First-principles data

Compound  Symmetry  Theory  VRH shear modulus G [GPa]  Aggregate Young's modulus Y (VRH) [GPa]  ν$_{H}$  Vickers hardness H$_{V}$ from an empirical formula [GPa]  Polycrystalline P-wave velocity [km/s]  Speed of sound (shear waves, polycrystal) [km/s]
In$_{4}$BAs$_{5}$  Imm2  PBEsol  29.41  76.19  0.295  4.441  4.222  2.276